Calculated properties

compound  space group  case  theory  remark  work function [eV]
Al2BAs3  -  (010) surface slab, around 11 Å in thickness, indices relative to the ordered structure's axes, outermost As exchanged for Sb  mBEEF  -  4.1
orthorhombic TaAu5 intermetallic  Amm2, No. 38  (0 1 0) slab, d_slab = 8.4 Å  BEEF-vdW  doubtful: the cells may differ in a second way, such as a distortion that only some of them made, so their differences needn't come from the stated change  5.0
orthorhombic Ge2Si3C5  Imm2, No. 44  2D form, 2L  DFT (LDA)  doubtful  4.6
Ca3YZr2N6 (calcium yttrium zirconium nitride)  -  (010) surface slab, t_film ≈ 10 Å, surface ∥ parent {11-20}_hex, Sr replacing the outermost Ca  GAM  -  3.3
trigonal Pd2Ni2AgIn5 intermetallic  P3m1, No. 156  (11-20) slab, d_slab = 8.8 Å  optPBE-vdW  -  4.6
Hf2NiC  Cmcm  (001) surface, 8.4 Å film  BLYP  -  2.9
tetragonal Li2AuSn2 intermetallic  I41/amd, No. 141  (0 0 1) slab, d_slab = 9.8 Å  PBEsol+D3  -  3.8
V4Mo  R-3m  (0001) surface, 8.7 Å film  vdW-DF2  -  3.5
orthorhombic Sc5Se4S  Immm, No. 71  (0 1 0) slab, d_slab = 10.7 Å  DFT (r2SCAN)  -  3.1
AlCu2Mn Heusler alloy  Fm-3m, No. 225  (1 1 0) slab, d_slab = 8.3 Å  DFT (r2SCAN)  -  4.5
tetragonal Mg5Ni intermetallic  P4/mmm, No. 123  (1 1 0) slab, d_slab = 8.8 Å  MVS  -  3.7
YAuSi (yttrium gold silicide)  -  (001) surface slab, around 12 Å in thickness, indices relative to the ordered structure's axes, outermost Y exchanged for La  hybrid DFT (HSE06)  -  2.5